First-principles data

Formula; Space group; Functional; Remark; ω_max(Γ) [cm-1]
orthorhombic Ba(ClO4)2; Fddd; DFT-r2SCAN; without LO-TO splitting; 1177
Hf(SCN)2S; C2/m; r2SCAN+rVV10; without LO-TO splitting; 2111
rhombohedral CsIO3; R3m; DFT-HSE06; without LO-TO splitting; 805
monoclinic LiTbW2O8; C2; DFT-r2SCAN; without LO-TO splitting; 926
tetragonal LiZnAs; P4/nmm; DFT-r2SCAN; without LO-TO splitting; 315
cubic Au3TaTe4; P-43m; DFT-PBEsol; without LO-TO splitting; 190
delafossite CuCoO2; -; DFT-r2SCAN; without LO-TO splitting; 721
monoclinic RbVMoO6; Cc; DFT-r2SCAN; without LO-TO splitting; 955
tetragonal NaLi5As2; P4/mmm; DFT-r2SCAN; without LO-TO splitting; 430
monoclinic Sr2ScVO6; C2/m; DFT-r2SCAN; without LO-TO splitting; 816
orthorhombic Cs2LiF3; Cmcm; DFT-r2SCAN; without LO-TO splitting; 566
fischesserite Ag3AuSe2; -; r2SCAN+rVV10; without LO-TO splitting; 211